Simulation summary

self-supporting (001)-cut sheet of tetragonal anatase (I41/amd) TiO2 made up of 6 layers of cations, without adsorbed species
functional: one-shot HSE06 on r2SCAN+rVV10 orbitals and geometries
remark: not checked against measurements; one-shot gaps come out too wide in this compound; the k-mesh can miss a band edge
electron affinity from the bulk CBM, averaged over both surfaces: 3.86 eV

the reaction CHCHCCHCHC* → CCHCHC* + C2H2* on W(110)
functional: r2SCAN+rVV10//rev-vdW-DF2
remark: the same calculation in rev-vdW-DF2 missed its lab check
activation barrier relative to the adsorbed reactant: 0.33 eV

bare Cu(111) slab, C atom (bonded to 3 H and Al; one of 2 alike) of intact adsorbed AlHMe2, coverage 1.14 × 10¹⁴ cm⁻²
functional: PBEsol ΔSCF on r2SCAN+rVV10 geometries
remark: its lab check passed, but had no case like this
binding energy Eb of the carbon 1s level with respect to the Fermi energy after calibration to one experimental line: 282.93 eV

a-Ga-Zn-O (cation ratio Ga:Zn = 1:1), O atom (bonded to 2 Ga and 1 Zn; 2.32 Å from the defect) at an O vacancy (charge +2; the missing O was bonded to 2 Ga and 1 Zn; nearest metals Ga at 1.9 Å, Ga at 2.0 Å, Zn at 2.2 Å, Zn at 3.1 Å and Ga at 3.2 Å)
functional: r²SCAN
remark: such values missed their lab check; a learned potential made the glass; the sign means little, as η is near 1
¹⁷O NMR quadrupolar coupling parameter C_Q: 5.20 MHz
quadrupole asymmetry parameter η: 0.96

one Mg atom on defect-free freestanding single-layer GaSe
functional: RPBE on r2SCAN+rVV10 geometries
remark: not checked against measurements
through-plane migration barrier across the sheet from the deepest site: 1.72 eV

an adlayer of SiCl on Ni/Si-terminated NiSi(111), 1.16 nm² cell
functional: rev-vdW-DF2
remark: at best metastable in rev-vdW-DF2
WF at 10.4 per nm²: 5.56 eV
layer-averaged Bader charge of the adsorbates at a surface density of 10.4 nm⁻²: 0.05 e

the gas-phase protolysis SiH2I2 + HCl → SiH2ClI + HI
functional: r2SCAN-D4//ωB97X-D3(BJ)
reaction enthalpy ΔHr (298 K): -14.1 kJ/mol

a-SiO2 (4.1 F/nm²), etch step (*O)SiF3 + HF(g) + HF(g) → *OH + HF(g) + SiF4(g) (HF breaking the last Si-O back bond, with a second HF as the proton's relay; once the site has reacted with 1 HF), initial coordination shell of the reacting Si: 3 F at 1.56, 1.57 and 1.57 Å plus 1 O at 1.61 Å, scissile bond 1.61 Å, supercell area 1.45 nm²
functional: rev-vdW-DF2//r2SCAN+rVV10
remark: not checked against measurements; one patch of a glass that a learned potential made; one site of one small amorphous model; the surface is metastable, as it has a lower form
E_coads (both molecules before reaction, negative when bound): -0.62 eV
net energy change from isolated reactants to isolated products: -0.24 eV
ΔEr for the most favorable site identified (isolated reactants → isolated products): -0.30 eV
ΔE_rxn from isolated reactants to adsorbed products (before desorption): -0.83 eV
E_des (both gaseous products together): 0.59 eV